Compound & Space group & System & Functional & Density of states within about 0.4 eV of the Fermi energy [states/eV per atom] \\
\hline
monoclinic Cu$_{4}$AlInS$_{6}$ & Cm & under uniaxial strain of -2% in the [001] direction & HLE17 & 0.558 \\